Computed values

formula; symmetry; case; method; remark; mean electron effective mass [m_e]
trigonal barium zinc phosphide (BaZn2P2); P-3m1; on the lattice of SrZn2P2; GLLB-SC; doubtful; 0.34
LaScInN3; Imm2; -; mBEEF; -; 0.27
monoclinic Ba2CN2BrI; Cm; -; DFT-r2SCAN; doubtful; 0.46
tetragonal magnesium cadmium zinc sulfide (MgCdZn2S4); P-42m; -; DFT-r2SCAN; -; 0.21
triclinic SnZn2Ag4GeS8; P1; -; HISS; -; 0.22
Ba2MgCrO6; Fm-3m; -; DFT-PBEsol; -; 0.99
monoclinic Sn3AlC3N; Pm; -; LAK; -; 0.19
Fr2AuScBr2Cl4; I4/mmm; -; AM05; -; 0.53
rhombohedral ZnSrAsI; R-3m; -; DFT (LDA); doubtful: the gap is so narrow that the bands may be inverted; 0.12
tetragonal Ga3LiAs2Te2; P-4m2; -; HISS; doubtful; 0.19
triclinic Rb3CsAs4H4; P1; -; DFT-r2SCAN; -; 0.44
cubic tin silicide (Sn3Si5); P-43m; -; DFT-r2SCAN; -; 0.18
trigonal WMoNaCs3O8; P3m1; -; DFT-PBEsol; doubtful; 5.83
Zn3CdO2Se2; C2; -; mTASK; -; 0.16
InSbO3; R3m; -; DFT-r2SCAN; -; 0.47
monoclinic copper yttrium aluminum oxide (Cu3YAl2O6); C2/m; -; DFT-r2SCAN; -; 0.68
monoclinic In3GaBAs5; Cm; -; DFT-r2SCAN; doubtful: the gap is so narrow that the bands may be inverted; 0.03
rhombohedral Sn2Ge3SiN8; R3m; -; optB88-vdW; -; 0.27
K2TaBiO6; Fm-3m; -; MS1; -; 0.24
Ag2InGaF6; C2/m; -; DFT (LDA); -; 0.74
monoclinic Al2Cs2As2S; C2/m; -; DFT-r2SCAN; doubtful: two programs disagree under PBEsol; 0.37
tetragonal barium hafnium tin oxide (Ba4Hf3SnO12); P4/mmm; -; DFT-PBEsol; -; 0.58
rhombohedral calcium platinum bromide (CaPtBr6); R-3; -; DFT-HSE06; -; 2.14
rhombohedral sodium zinc chloride (NaZnCl3); R-3; -; DFT-PBEsol; -; 0.38